DFT results

1. film of AgGaS₂ (103) [I-42d] on AgGaSe₂ (103) [I-42d]: r²SCAN+rVV10 work of separation per unit interface area 1.33 J m⁻², min. cross-interface atomic distance 2.29 Å, interface dipole potential step -0.37 eV
2. TiAl (101) on top of SrF₂ (111) (fluorite structure): r²SCAN+rVV10 (remark: this method failed a lab check: a work of adhesion's change between two substrates) interface separation energy 0.68 J m⁻², metal–substrate work of adhesion Wa (not exceeding 2σ_metal) 0.68 J m⁻², Young–Dupré contact angle 132 °